Computed values

Formula  Case  Theory  Remark  Result
freestanding anatase (I41/amd) TiO2 (100) slab with 8 cation layers  cell: 2×1, cell area: 72 Å², H2O uptake: 7 per face per cell  r²SCAN+rVV10  not checked against measurements; some molecules are loosely bound and turn easily; sensitive to the arrangement of H; the k-mesh can miss a band edge  ionisation energy (mean of both faces) 6.63 eV; electron affinity averaged over both surfaces 3.88 eV; theoretical band gap (counting any surface states) 2.74 eV
Al self-diffusion along the coincidence interface of Al(111) with Ti-terminated TiN(111)  lattices matched 13:12 by surface cells, in-plane rotation 16.1°, TiN lattice strained to fit by -1.7% and -1.7%  r2SCAN meta-GGA  this method missed its lab check; an idealized interface  aluminum vacancy formation energy 0.60 eV; energy of formation of an Al self-interstitial 1.62 eV
initially bare MgO(100), after adsorbing 2.8 HF per nm²  1.41 nm² cell  r²SCAN+rVV10  a rebuilt layer, which a real surface needn't reach  average Bader charge on added H atoms coordinated to 1 O 0.61 e; mean length of the H-O bonds formed by added H with O coordination number 1 0.976 Å
WS2 (2H, freestanding monolayer, 4% biaxial tension) with N in place of one S atom  -  r²SCAN+rVV10  -  ground-state charge for electron chemical potential at midgap 0.00 e